Calculated properties

Measurements on GaN (P63mc) find a thermal conductivity of 2 W/(cm K) (single crystal, 1e+18 carriers per cm³, in the basal plane, 298 K, n-type, laser flash) and a thermal conductivity of 200 W/(m K) (along c). gallium nitride (GaN) in R3m was studied in r²SCAN, where its lattice thermal conductivity along the a axis at room temperature from the Boltzmann transport equation with r2SCAN equals 192.45 W/m·K, its lattice contribution to the thermal conductivity along b at room temperature (Boltzmann transport, r2SCAN meta-GGA) equals 192.45 W/m·K, its κ$_{ph}$ ∥ c (300 K, BTE, r2SCAN) equals 184.55 W/m·K, its thermal-conductivity-weighted median phonon mean free path at room temperature from r2SCAN BTE calculations equals 313.1 nm, its κ$_{L}$ (avg., isotopically pure, 300 K, r2SCAN-BTE) equals 261.70 W/m·K and its fractional four-phonon contribution to the inverse lifetime of heat-carrying phonons at room temperature from Boltzmann transport theory at the r2SCAN level equals 5.6 %.
Experimentally, ZnF2 (P42/mnm) has a band gap of 7.0 eV. ZnF2 in Pbcn was studied in HSE06, where its computed band gap equals 6.22 eV.
Within PBEsol, ytterbium gallium silicide (Yb$_{2}$GaSi) in Amm2 is found to have a net magnetic moment μ of 0.00 μ_B/atom.
Li3Nb3MoRu4Ge4 in Cm was studied in HSE06, where its ΔH$_{f}$ equals -0.53 eV per atom.